{"compound": "CH₂C(a) → CH₂(a) + C(a) on the iridium (100) surface", "method": "optB88-vdW//rev-vdW-DF2", "remark": "not checked against measurements", "reaction energy for separately adsorbed reactants and products [eV]": -0.09}
{"compound": "Langmuir–Hinshelwood reaction between NH₃* and O* giving NH₂* and OH* on Si-terminated HfSi(210) (axis convention b < c < a)", "method": "rev-vdW-DF2", "TS N···H distance (bond cleavage) [Å]": 1.44, "length of the forming H-O bond in the transition state [Å]": 1.16, "abs(ν_imag) at the TS, rigid slab [1/cm]": 897, "net charge on the adsorbate at the saddle point (Bader partitioning) [e]": -1.25, "ΔE_ZPE‡ for the forward reaction [eV]": -0.16}